Calculated properties

Task: estimate the DFT (r2SCAN) result for SrGa2Sn3 (space group Pnma).
Answer: average volume per atom 27.8 A^3/atom

Task: estimate the DFT (r2SCAN) result for Y2TiN2 (space group Cmm2).
Answer: average volume per atom 15.7 A^3/atom

Q: What does DFT (r2SCAN) give for SrTcAs2 (space group Imm2)?
A: The average volume per atom is 22.4 A^3/atom.

Q: What does r2SCAN+U+rVV10 give for TiSbO2 (space group C2/c) (no spin)?
A: The average volume per atom is 16.0 A^3/atom.

Q: What does r2SCAN+rVV10 give for Ag4Hg3Sn2Se9 (space group P1)?
A: The average volume per atom is 26.9 A^3/atom.

Task: estimate the r2SCAN+rVV10 result for InGa3S6 (space group C2/m).
Answer: average volume per atom 21.6 A^3/atom

Q: What does r2SCAN+rVV10 give for AgGaPo2 (space group P3m1)?
A: The average volume per atom is 33.9 A^3/atom.

Q: What does r2SCAN+U give for MnAlZrO5 (space group P-1)?
A: The average volume per atom is 11.3 A^3/atom.

Task: estimate the DFT (r2SCAN) result for Sr2SnWO6 (space group P1).
Answer: average volume per atom 15.7 A^3/atom

Task: estimate the DFT (r2SCAN) result for MgHfAl (space group C2/m) (nonmagnetic calculation).
Answer: average volume per atom 19.9 A^3/atom

Q: What does DFT (r2SCAN) give for ScZn2Ge3 (space group P3m1)?
A: The average volume per atom is 19.1 A^3/atom.

Task: estimate the r2SCAN+rVV10 result for V3Se5 (space group P-1).
Answer: average volume per atom 20.0 A^3/atom